Simulation summary

compound, space group, method, formation energy [eV per atom]
Sc4RuAg3, P4/mmm, PET-OMat-S (machine-learned potential), -0.39
TaWMo4, P-3m1, GGA-PBEsol, -0.08